Calculated properties

1. amorphous InGaZnO<sub>4</sub> with a low mass density of 5.53 g cm⁻³, O atom (bonded to 2 In and 1 Zn at 1.85 to 2.10 Å), quenched, defect-free, sample ID 2: HSE06 on r2SCAN geometries (remark: such values missed their lab check; a learned potential made the glass) quadrupole coupling C_Q of ¹⁷O 4.17 MHz